Calculated properties

Calculations on A15 V₃As [Pm-3n] (DFT-r2SCAN optimised crystal structure) with LAK yield a ballistic conductance per area (across the (001) plane) of 0.287 ×10¹⁵ S/m², a ballistic conductance per area (across the (110) plane) of 0.297 ×10¹⁵ S/m² and a ballistic conductance per area (across the (111) plane) of 0.303 ×10¹⁵ S/m². Calculations on an isolated Ru adatom on Cu(100) with 25% Au in the top layer with transition-state theory on RPBE with r2SCAN+rVV10's prefactor (remark: not checked against measurements; the adatom is metastable, as it's lower once it enters or rearranges the surface; the added element's arrangement is assumed) yield a rate per path of hopping in the easiest direction (25 °C) of 46 s⁻¹, a rate per path of hopping in the easiest direction (100 °C) of 7400 s⁻¹, a rate per path of hopping in the easiest direction (250 °C) of 2.4e+06 s⁻¹ and a rate per path of hopping in the easiest direction (400 °C) of 6.1e+07 s⁻¹. With HSE06, we obtain for an O vacancy in the near-interface region of SiO₂ on polar-face GaN (1.2 Å into the amorphous SiO2 from interface 1, the Ga face, (0001), of GaN against SiO2, at a site bonded to 1 Ga + 1 Si, Fermi level at the VBM of GaN, against O2 molecules) (remark: one site in one model; not checked against measurements) a formation energy (charge +2) of 0.39 eV, a formation energy (charge +1) of 3.00 eV and a formation energy (charge 0) of 5.04 eV. With r2SCAN+rVV10, we obtain for wurtzite GaN with Sr on 12.5% of the cation sites and Ti on 12.5% of the cation sites (stress-free, one quasi-random Ga36Sr6Ti6N48 cell, single domain) (remark: this method missed its lab check) a piezoelectric constant d33 of 4.6 pm/V, a piezoelectric constant d31 of -2.0 pm/V, a piezoelectric constant d15 of -4.3 pm/V and a piezoelectric constant d33,f of a clamped film (along c) of 3.15 pm/V. Calculations on the etch step *AlBr + *Br → AlBr2(g) (the Al is an adatom, and takes Br from the terrace) on Br-covered RuAl(110) (1.0 Br/nm² on the terrace) (surface unit cell of 1.00 nm²) with RPBE//r2SCAN+rVV10 (remark: not checked against measurements; a higher saddle may lie on the way; its electronic state is in doubt; r2SCAN+rVV10's magnetism here may be an artefact) yield an activation barrier of 0.47 eV and a reverse barrier (from the adsorbed products) of 0.15 eV. With r2SCAN, we obtain for an O atom (bonded to 1 In, 1 Ga and 1 Zn at 1.84 to 2.08 Å) in InGaZnO₄ (amorphous) (no defects, quench #7) (remark: such values missed their lab check; a learned potential made the glass) a quadrupole coupling C_Q of ¹⁷O of 3.89 MHz and a field-gradient asymmetry η of 0.41. With r2SCAN+rVV10, we obtain for Fe in place of Ti paired with a vacancy of O at the head-to-tail 90° domain wall on (101) in tetragonal PbTiO3 (charge +1, defect at (0.5, 0.5, 0.5) and (0.5, 0.5, 0) of the non-polar parent's cell, one defect per 89 Å² of wall) (remark: not checked against measurements; the periodic cell distorts the wall's potential step; uncorrected for its images' field, which can attract the wall; a lower bound) a highest overall climb for the wall to pass the defect (easier direction) of 0.307 eV and a highest overall climb for the wall to pass the defect (harder direction) of 0.446 eV. Calculations on aluminum-doped Hf₀.₅Zr₀.₅O₂, antipolar orthorhombic phase (Pbca), 18.8% of cation sites doped, 4.69% of oxygen sites vacant as compensation (fully relaxed Hf₁₃Zr₁₃Al₆O₆₁ supercell, one special quasi-random structure) with r2SCAN+rVV10 yield a mean Bader charge of Al of 2.59 e, a mean Bader charge of Hf of 2.71 e, a mean Bader charge of Zr of 2.67 e and a mean Bader charge of O of -1.40 e. Calculations on gaseous AsCl2(NHMe) (name: dichloro(methylamino)arsine) with ωB97M-V//ωB97X-D3(BJ) yield a As 4p share of the extra electron's orbital in the relaxed anion of 71 %, a N 2p share of the extra electron's orbital in the relaxed anion of 14 %, a Cl 3p share of the extra electron's orbital in the relaxed anion of 11 % and a root-mean-square radius of the extra electron's orbital in the relaxed anion of 1.8 Å. Calculations on wurtzite AlN alloyed with B at 8.33% of the cation sites ((0001) thin film under -2% biaxial strain, one quasirandom Al₄₄B₄N₄₈ supercell) with LDA (remark: not checked against measurements) yield a static permittivity perpendicular to c (at fixed strain) of 8.03 and a static permittivity along c (at fixed strain) of 9.57. Calculations on an isolated pair of neutral Xe and Au atoms (lowest electronic state found) with scalar-relativistic r2SCAN yield a highest occupied orbital energy (0.4 Å apart) of -3.79 eV, a highest occupied orbital energy (0.45 Å apart) of -3.93 eV, a highest occupied orbital energy (0.5 Å apart) of -3.58 eV, a highest occupied orbital energy (0.6 Å apart) of -4.14 eV, a highest occupied orbital energy (0.7 Å apart) of -2.87 eV and a highest occupied orbital energy (0.8 Å apart) of -2.16 eV. With rev-vdW-DF2, we obtain for solid Ga2(C4H10N2O2)(iPr)4 (C4H10N2O2 has SMILES CN([O-])CCN(C)[O-]) (molecular crystal in the P-1 structure, primitive cell of 2 formula units) (remark: this method missed its lab check on differences between like compounds; this functional's sublimation energies depend on the pseudopotentials) a static sublimation energy (no vibrations) of 133.1 kJ/mol, a sublimation enthalpy at 298 K (estimated as the static energy minus 2RT) of 128.2 kJ/mol, an energy to separate the crystal into unrelaxed molecules of 137.5 kJ/mol and an energy change of a free molecule on relaxing from its shape in the crystal of -4.3 kJ/mol.